Computed values

formula & symmetry & method & remark & magnetization M [μ_B/atom] \\
\hline
IrPt$_{2}$B$_{2}$ & R$\bar{3}$m, #166 & LDA & - & 0.00 \\
BaOs$_{2}$Si$_{2}$ & I4/mmm, #139 & r²SCAN & - & 0.00 \\
Al$_{3}$SiO$_{6}$F & R3m, #160 & r²SCAN & - & 0.00 \\
CaMgAg & Pnma, #62 & PBE & - & 0.00 \\
VKI3 & P6_3/mmc & PBE & - & 0.00 \\
LiFeF$_{4}$ & P2/c, #13 & r2SCAN+U & - & 0.00 \\
NiPd & P4/nmm, #129 & r²SCAN & - & 0.52 \\
Rb$_{3}$Y$_{2}$Ta$_{3}$O$_{12}$ & Cm, #8 & r²SCAN & - & 0.00 \\
MgNi$_{2}$B$_{2}$ & I4/mmm, #139 & r²SCAN & - & 0.00 \\
TaBO$_{4}$ & P4/nbm, #125 & r²SCAN & - & 0.00 \\
CsIr$_{2}$Ga$_{2}$ & I4/mmm, #139 & r²SCAN & - & 0.00 \\
Na2Mg3C6Cl8 & P-3m1 & r2SCAN+rVV10 & - & 0.00 \\
RbCr(CO3)(OH)2 & Cmcm & r2SCAN+U & - & 0.00 \\
Zr2SbN2 & I4/mmm & r2SCAN+rVV10 & - & 0.00 \\
Ag$_{3}$Mn$_{2}$Sb$_{3}$O$_{12}$ & R3, #146 & r2SCAN+U & the magnetic order is undecided & 0.10 \\
As2O3 & R3m & rev-vdW-DF2 & - & 0.00 \\
Ti$_{4}$Be$_{3}$Si$_{3}$ & Amm2, #38 & r²SCAN & - & 0.00 \\
Be$_{4}$Si$_{2}$O$_{7}$F$_{2}$ & Imm2, #44 & PBE & - & 0.00 \\
Ba2MgCd3Sb4 & P3m1 & PBE & - & 0.00 \\
Ca$_{2}$AcRuO$_{6}$ & P2$_{1}$, #4 & r²SCAN & - & 0.00 \\
CaMn$_{2}$Bi$_{2}$ & P$\bar{3}$m1, #164 & r2SCAN+rVV10 & - & 0.00 \\
NaB3O5 & C2 & PBE & - & 0.00 \\
CsFe(SO$_{4}$)$_{2}$ & P$\bar{3}$, #147 & r2SCAN+U & - & 0.00 \\
RbInPb & P4/nmm, #129 & r²SCAN & - & 0.00 \\